Computed values

crystal; space group; functional; result
NiRuAl₂; P4/mmm; r²SCAN; "distance between the nearest nickel and aluminum atoms 2.54 Å; distance between the nearest ruthenium and aluminum atoms 2.54 Å"
La2AuC2; C2/c; r²SCAN; "smallest carbon–carbon separation d_min 1.32 Å; distance between the nearest lanthanum and carbon atoms 2.50 Å; distance between the nearest lanthanum and gold atoms 3.16 Å"
SrGeP2; I-42d; r²SCAN; "distance between the nearest germanium and phosphorus atoms 2.32 Å; distance between the nearest strontium and phosphorus atoms 3.07 Å"
LaMgCuZn; F-43m; r²SCAN; "distance between the nearest lanthanum and zinc atoms 3.02 Å; distance between the nearest magnesium and copper atoms 3.02 Å"
RbPtIrO₆; P312; r²SCAN; "distance between the nearest iridium and oxygen atoms 1.92 Å; distance between the nearest platinum and oxygen atoms 1.97 Å; distance between the nearest rubidium and oxygen atoms 2.89 Å"
SrBi₇Ti₆O₂₄; P1; r²SCAN; "distance between the nearest titanium and oxygen atoms 1.75 Å; distance between the nearest bismuth and oxygen atoms 2.19 Å; distance between the nearest strontium and oxygen atoms 2.52 Å"
Ba₂CdO₂Br₂; C2/m; r2SCAN+rVV10; "distance between the nearest cadmium and oxygen atoms 2.03 Å; distance between the nearest barium and oxygen atoms 2.54 Å; distance between the nearest cadmium and bromine atoms 3.19 Å"
RbNaMgO2; C2/c; r²SCAN; "distance between the nearest magnesium and oxygen atoms 1.98 Å; distance between the nearest sodium and oxygen atoms 2.29 Å; distance between the nearest rubidium and sodium atoms 2.94 Å"
C8H10O3; P-1; r2SCAN+rVV10; "distance between the nearest hydrogen and oxygen atoms 1.01 Å; distance between the nearest carbon and hydrogen atoms 1.08 Å; distance between the nearest carbon and oxygen atoms 1.23 Å; smallest carbon–carbon separation d_min 1.36 Å"
Li3MnCr2S6; C2/m; r²SCAN; "distance between the nearest manganese and sulfur atoms 2.40 Å; distance between the nearest chromium and sulfur atoms 2.41 Å; distance between the nearest lithium and sulfur atoms 2.52 Å"
Ti₃Ni₂Zn₃; P6̄2m; r²SCAN; "distance between the nearest titanium and nickel atoms 2.49 Å; distance between the nearest nickel and zinc atoms 2.60 Å"
Nb₃PTe₃; P6₃/m; r²SCAN; "distance between the nearest niobium and phosphorus atoms 2.58 Å; distance between the nearest niobium and tellurium atoms 2.75 Å"